IrSi₂ (space group Fm3̄m, #225)
functional: DFT-r2SCAN
bulk modulus B: 199 GPa

Mg₃SSe₂ (space group P3m1, #156)
functional: PET-OMAD-S+D3(BJ) (machine-learned potential)
bulk modulus B: 52 GPa

Co₆PdNi₅ (space group Immm, #71)
functional: EAM (force field)
bulk modulus B: 176 GPa

TaRhNiZn (space group I4̄m2, #119)
functional: PET-OMat-S (machine-learned potential)
bulk modulus B: 199 GPa

CaRuO₄ (space group I4₁/amd, #141)
functional: MACE-MPA-0 (machine-learned potential)
bulk modulus B: 70 GPa

Ga₂Al₂P₃Sb (space group Cm, #8)
functional: DFT-r2SCAN
bulk modulus B: 78 GPa

TiCoCuZn (space group F4̄3m, #216)
functional: GAM
remark: doubtful
bulk modulus B: 113 GPa

TiPd₂Cu₄ (space group C2/m, #12)
functional: PET-MAD-S 1.6 (machine-learned potential)
bulk modulus B: 144 GPa

Ru₂Al₃Ga (space group C2, #5)
functional: DFT-r2SCAN
bulk modulus B: 185 GPa

BaAsO₃ (space group Fm3̄m, #225)
functional: MACE-MPA-0 (machine-learned potential)
bulk modulus B: 142 GPa

Hf₂GeSiO₈ (space group P2/m, #10)
functional: MACE-MPA-0 (machine-learned potential)
bulk modulus B: 209 GPa

In₃AsS₃ (space group P2₁/m, #11)
functional: DFT-r2SCAN
bulk modulus B: 55 GPa

L12 CrPt3 (space group Pm-3m)
functional: DFT-HSE06
bulk modulus B: 208 GPa

La5Sn2O12 (space group C2/m)
functional: SevenNet-0 (machine-learned potential)
bulk modulus B: 122 GPa

Cd₆SSe₂Te₃ (space group Pmm2, #25)
functional: Stillinger-Weber (force field)
bulk modulus B: 48 GPa

Hg4ZnSeTe4 (space group Cm), on the lattice of Cd4ZnSeTe4
functional: DFT-r2SCAN
bulk modulus B: 45 GPa

TiMnSe₈ (space group P422, #89)
functional: DFT (LDA)
bulk modulus B: 59 GPa

Mo₂Co₃Ni₃ (space group P6̄m2, #187)
functional: PET-OMat-S (machine-learned potential)
bulk modulus B: 239 GPa

Ge8H24N6NiO4 (space group P-1)
functional: rVV10
bulk modulus B: 11 GPa

Nb₂Ru (space group P3̄m1, #164)
functional: DFT-HSE06
bulk modulus B: 240 GPa

ZnAt₂ (space group I4̄2d, #122)
functional: DFT-PBEsol
bulk modulus B: 10 GPa

LaY₃Ag₂ (space group P4/mmm, #123)
functional: SevenNet-l3i5 (machine-learned potential)
bulk modulus B: 47 GPa

BaCdGeS₄ (space group P2₁/m, #11)
functional: PET-OMAD-S (machine-learned potential)
bulk modulus B: 31 GPa

Cu7Au2 (space group P-31m)
functional: SevenNet-l3i5 (machine-learned potential)
bulk modulus B: 159 GPa

RhCoInAl (space group F-43m)
functional: MACE-MPA-0 (machine-learned potential)
bulk modulus B: 157 GPa

Cd₂SeO (space group P4̄m2, #115)
functional: HISS
bulk modulus B: 76 GPa

Ru2Pt2PdMn2Ni (space group C2/m)
functional: PET-OMat-S (machine-learned potential)
bulk modulus B: 192 GPa

Fe₇Ni (space group Fm3̄m, #225)
functional: SevenNet-l3i5 (machine-learned potential)
remark: not the ground state
bulk modulus B: 154 GPa

Ru2In3Pb (space group Pmma)
functional: DFT-PBEsol
bulk modulus B: 107 GPa

CoPd₄Ni₂Cu (space group P4mm, #99)
functional: DFT-PBEsol
bulk modulus B: 204 GPa

LaHI2 (space group P63/mmc)
functional: PET-OMat-S+D3(BJ) (machine-learned potential)
bulk modulus B: 26 GPa

TaRu₂Co (space group Pmm2, #25)
functional: SevenNet-l3i5 (machine-learned potential)
bulk modulus B: 249 GPa